| Crystal | Symmetry | Case | Functional | Density of electronic states g(E) within roughly 0.2 eV on either side of the Fermi level [states/eV per atom] |
|---|---|---|---|---|
| tantalum oxide (TaO₂) | I4₁/a | (110) surface, d_slab = 3.4 Å | HSE06 | 0.326 |